an isolated system of one neutral magnesium atom and one neutral rhenium atom (lowest-energy state found, with respect to the isolated atoms) was studied in scalar-relativistic LDA (remark: not checked against measurements; lacks spin-orbit coupling, which matters here), where its pair potential V(r) at r = 0.9 Å equals 164.1 eV, its pair potential V(r) at r = 1 Å equals 105.8 eV, its pair potential V(r) at r = 1.1 Å equals 68.68 eV, its pair potential V(r) at r = 1.2 Å equals 44.36 eV, its pair potential V(r) at r = 1.3 Å equals 29.17 eV and its pair potential V(r) at r = 1.4 Å equals 19.71 eV.